{"compound": "AuCrO2", "space_group": "C2/m, #12", "method": "RPBE", "magnetic moment [μB per atom]": 0.0}
{"compound": "RuNiCo2", "space_group": "R3m, #160", "method": "DFT-PBE", "magnetic moment [μB per atom]": 0.9}
{"compound": "MnWO4", "space_group": "P2/c", "system": "spins ferromagnetic", "method": "DFT-HSE06", "magnetic moment [μB per atom]": 0.8}
{"compound": "RhCo", "space_group": "P-6m2, #187", "system": "+2% (0001) biaxial strain", "method": "MS2", "magnetic moment [μB per atom]": 1.3}
{"compound": "Bi2RuFeO6", "space_group": "R3, #146", "method": "DFT-r2SCAN", "remark": "not the ground state", "magnetic moment [μB per atom]": 0.4}
{"compound": "AgCrSeTe", "space_group": "R3m, #160", "system": "+3% (0001) biaxial strain", "method": "optB88-vdW", "magnetic moment [μB per atom]": 0.7}
{"compound": "PdMnSb", "space_group": "F-43m", "system": "on the lattice of NiMnSb", "method": "r2SCAN+rVV10", "magnetic moment [μB per atom]": 1.3, "experiment": "unstrained PdMnSb (C1b, F-43m): saturation moment per atom 1.32 μB"}
{"compound": "bcc Ni", "method": "DFT (LDA)", "magnetic moment [μB per atom]": 0.0, "experiment": "Ni (bcc, Im-3m): saturation moment per atom 0.52 μB (film, grown on GaAs(100), thickness up to 3.5 nm)"}
{"compound": "OsFe5Pt2", "space_group": "Cmmm", "method": "DFT-PBEsol", "magnetic moment [μB per atom]": 1.4}
{"compound": "B2 HfCo", "space_group": "Pm-3m, #221", "method": "DFT-r2SCAN", "magnetic moment [μB per atom]": 0.5}
{"compound": "BiMn2SbO6", "space_group": "Cm", "method": "SCAN", "magnetic moment [μB per atom]": 0.8}
{"compound": "Hf2VSe6", "system": "sheet, -0.5% biaxial strain in its plane", "method": "DFT-PBE", "magnetic moment [μB per atom]": 0.1}
{"compound": "FeRu3Zn2Pb2", "space_group": "I4mm, #107", "system": "at the lattice parameters of FeRu3Zn2Ge2", "method": "DFT-PBE", "magnetic moment [μB per atom]": 0.3}
{"compound": "MnPtNi2", "space_group": "Pmmm, #47", "method": "WC", "magnetic moment [μB per atom]": 1.2}
{"compound": "Mg4VN4", "space_group": "P-43m, #215", "system": "ferromagnetically ordered", "method": "DFT (LDA)", "magnetic moment [μB per atom]": 0.1}
{"compound": "PbCaRu2O6", "space_group": "I-42m, #121", "method": "DFT-PBE", "magnetic moment [μB per atom]": 0.3}
{"compound": "Gd2CuO4", "space_group": "I4/mmm, #139", "system": "+3% (001) biaxial strain", "method": "DFT-PBE", "magnetic moment [μB per atom]": 2.0}
{"compound": "Fe3Ga", "space_group": "Fm-3m", "system": "on the lattice of Fe3Si", "method": "RPBE", "magnetic moment [μB per atom]": 1.5}
{"compound": "Fe2P3O10", "space_group": "P2_1/m, #11", "method": "PBE+U", "magnetic moment [μB per atom]": 0.0}
{"compound": "Fe2CoNi", "space_group": "Pmmm, #47", "system": "+1% (100) biaxial strain", "method": "DFT-PBEsol", "magnetic moment [μB per atom]": 1.8}
{"compound": "Fe", "space_group": "I4/mmm, #139", "system": "-3.6% (110) biaxial strain", "method": "DFT-r2SCAN", "magnetic moment [μB per atom]": 0.0, "experiment": "Fe (bct, I4/mmm): saturation moment per atom 2.2 μB (40 K, 0.8 nm film on MgO(001), Au capped, polarised neutron reflection)"}
{"compound": "MnTi2PbO6", "space_group": "R3, #146", "method": "DFT (LDA)", "magnetic moment [μB per atom]": 0.5}
{"compound": "Mn", "space_group": "Im-3m, #229", "method": "SCAN", "magnetic moment [μB per atom]": 0.9}
{"compound": "LiV2O4", "space_group": "Fd-3m, #227", "system": "(001) in-plane biaxial strain of +1.5%, no out-of-plane cell relaxation", "method": "DFT-r2SCAN", "magnetic moment [μB per atom]": 0.4}